DFT results

Task: estimate the PBEsol on r2SCAN+rVV10 geometries result for yttrium substituted for titanium at the head-to-tail 90° (101) domain boundary in tetragonal PbTiO$_{3}$ (defect coordinates (0.5, 0.5, 0.5) referred to the nonpolar parent cell, charge q = -1, wall coverage of one defect per 89 Å²) (remark: not checked against measurements; a lower bound).
Answer: domain-wall propagation barrier in the absence of the defect, at equal wall area 0.047 eV